First-principles data

orthorhombic BaSr2Ga2Ge2 (Immm, #71); DFT-r2SCAN; energy below which phonons contribute half of the electrical resistivity at 77 K 9.1 meV
hexagonal HfPdGa (P-62c, #190); PBEsol with spin–orbit coupling; energy below which phonons contribute half of the electrical resistivity at 77 K 6.9 meV
tetragonal LaAgGa2Al4 (P4/mmm, #123); DFT-r2SCAN; energy below which phonons contribute half of the electrical resistivity at 77 K 10 meV
tetragonal YAu2 (I4/mmm, #139); DFT-r2SCAN; energy below which phonons contribute half of the electrical resistivity at 77 K 8.2 meV
tetragonal Mg3Pt2Au (P4/mmm, #123); PBEsol with spin–orbit coupling; energy below which phonons contribute half of the electrical resistivity at 77 K 7.7 meV
tetragonal ZrRu4Al3 (P4/mmm, #123); DFT-r2SCAN; energy below which phonons contribute half of the electrical resistivity at 77 K 17 meV
hexagonal RuO3 (ruthenium trioxide) (P6_322, #182); DFT-r2SCAN; energy below which phonons contribute half of the electrical resistivity at 77 K 21 meV
ThCr2Si2-type YIr2Si2; PBEsol with spin–orbit coupling; energy below which phonons contribute half of the electrical resistivity at 77 K 16 meV